DFT results

[HSE06+D3(BJ)] monoclinic Pd2GeO6 in C2/m, No. 12, freestanding sheet, thickness of 2 layers: calculated bandgap energy = 3.09 eV
[DFT-PBEsol] orthorhombic Mg2Zn3SSe4 in Imm2, No. 44: electron band mass = 0.14 mₑ
[DFT-HSE06] K2NaInI4 in P2/m: unit-cell parameter a = 8.520 Å, unit-cell parameter b = 4.926 Å, unit-cell edge length c = 8.591 Å
[HSE06+D3(BJ)] InGeTe3 in P-31m, Bi substituting for Te, 5.56% Bi: calculated maximum gap around the Fermi energy = 0.287 eV, calculated highest occupied to lowest unoccupied eigenvalue gap = 0.000 eV
[PET-OMat-S (machine-learned potential)] monoclinic Ti2Te3(100) surface in C2/m, No. 12, 18.0 Å thick film: γ_surf = 0.07 J m-2
[DFT-r2SCAN] CaPdAgSi2, (100)-oriented film, thickness ≈ 10 Å, Cu substituted for the outermost Ag: near-Fermi-level density of states (DOS, window half-width ≈ 0.2 eV) = 0.491 states/eV per atom
[vdW-DF2] ZnMoO4 in C2/c (remark: doubtful: it includes the strain energy of another functional's geometry): ΔE_f = -2.05 eV per atom; vs expt.: ZnMoO4 (P-1): formation enthalpy = -1139.7 kJ/mol
[mBEEF] rhombohedral MgVN2(10-10) surface in R-3m, No. 166, 5.8 Å thick film: WF = 4.18 eV